Calculated properties

Ti2MoCr (R-3m) by r2SCAN => ρ 6.46 g/cc, decomposition energy ΔEd (compound minus competing phases) 48 meV per atom, cohesion energy 4.64 eV per atom, DOS at the Fermi level 0.71 per eV per atom
Pd5As3 (Amm2) by r2SCAN+rVV10 => ρ 9.31 g/cc, decomposition energy ΔEd (compound minus competing phases) 48 meV per atom, cohesion energy 4.26 eV per atom, DOS at the Fermi level 0.47 per eV per atom
Ag3AlGe2 (Cmmm) by r2SCAN => ρ 7.24 g/cc, decomposition energy ΔEd (compound minus competing phases) 42 meV per atom, cohesion energy 3.33 eV per atom, DOS at the Fermi level 0.21 per eV per atom
ordered Sn0.8Ge0.2 (Imma) by r2SCAN => ρ 5.56 g/cc, decomposition energy ΔEd (compound minus competing phases) 36 meV per atom, cohesion energy 3.35 eV per atom, DOS at the Fermi level 0.04 per eV per atom
iron trifluoride (FeF3) (Cmcm) by r2SCAN+U => ρ 4.09 g/cc, decomposition energy ΔEd (compound minus competing phases) 130 meV per atom; vs measured: FeF3 (R-3c): density = 3.52 g/cm³ (293 K)
rock salt lanthanum monoselenide by r2SCAN => ρ 6.35 g/cc, decomposition energy ΔEd (compound minus competing phases) -113 meV per atom, DOS at the Fermi level 0.62 per eV per atom
Cu3SF (P1) by r2SCAN+rVV10 => ρ 6.00 g/cc, decomposition energy ΔEd (compound minus competing phases) 63 meV per atom, cohesion energy 3.90 eV per atom, DOS at the Fermi level 0.12 per eV per atom
Mg2Ti2Se5 (P2_1/m) by r2SCAN+rVV10 => ρ 4.87 g/cc, decomposition energy ΔEd (compound minus competing phases) 66 meV per atom, cohesion energy 4.35 eV per atom
akimotoite (magnesium metasilicate) by r2SCAN => ρ 3.81 g/cc, decomposition energy ΔEd (compound minus competing phases) 109 meV per atom, cohesion energy 5.94 eV per atom; vs measured: density = 3.81 g/cm³ (ilmenite)
ZrSi2N4 (P3_1) by r2SCAN => ρ 3.99 g/cc, decomposition energy ΔEd (compound minus competing phases) 94 meV per atom, cohesion energy 6.25 eV per atom
CaCuO2 (P4/mmm) by r2SCAN+U => ρ 4.82 g/cc
Cu2NiO3 (C2/m) by r2SCAN+U => ρ 6.67 g/cc, decomposition energy ΔEd (compound minus competing phases) 99 meV per atom
HfSi6 (Pmn21) by r2SCAN => ρ 4.26 g/cc, decomposition energy ΔEd (compound minus competing phases) 231 meV per atom, cohesion energy 4.92 eV per atom, DOS at the Fermi level 0.25 per eV per atom
MnV4O5 (P6_3/mmc) by r2SCAN+U => ρ 5.51 g/cc, decomposition energy ΔEd (compound minus competing phases) 81 meV per atom
Li3ScNi2 (P3m1) by r2SCAN => ρ 3.00 g/cc, decomposition energy ΔEd (compound minus competing phases) 25 meV per atom, cohesion energy 3.23 eV per atom, DOS at the Fermi level 0.56 per eV per atom
CuGaAlPN4 (I-4) by r2SCAN => ρ 5.04 g/cc, decomposition energy ΔEd (compound minus competing phases) -1 meV per atom, cohesion energy 4.86 eV per atom
Ca2BeO3 (Cmcm) by r2SCAN => ρ 3.18 g/cc, decomposition energy ΔEd (compound minus competing phases) 139 meV per atom, cohesion energy 5.75 eV per atom
Zn3WO6 (P6_3/mcm) by r2SCAN => ρ 7.31 g/cc, decomposition energy ΔEd (compound minus competing phases) 328 meV per atom, cohesion energy 4.55 eV per atom
Ag2HfIrO5 (Cmc2_1) by r2SCAN => ρ 9.47 g/cc, decomposition energy ΔEd (compound minus competing phases) 73 meV per atom, cohesion energy 5.27 eV per atom, DOS at the Fermi level 0.07 per eV per atom
PdH2S4O14 (P21/c) by r2SCAN+rVV10 => ρ 3.03 g/cc, decomposition energy ΔEd (compound minus competing phases) -8 meV per atom, cohesion energy 4.10 eV per atom
ZnRh2SiS6 (Imm2) by r2SCAN+rVV10 => ρ 4.64 g/cc, decomposition energy ΔEd (compound minus competing phases) -5 meV per atom, cohesion energy 4.41 eV per atom
Ni2HfO4 (I4_1/amd) by r2SCAN+U => ρ 8.49 g/cc
La2Pd17 (R-3m) by r2SCAN => ρ 10.66 g/cc, decomposition energy ΔEd (compound minus competing phases) 10 meV per atom, cohesion energy 4.45 eV per atom, DOS at the Fermi level 1.17 per eV per atom
BaCaBe4P4 (Cmmm) by r2SCAN => ρ 3.30 g/cc, decomposition energy ΔEd (compound minus competing phases) 52 meV per atom, cohesion energy 4.09 eV per atom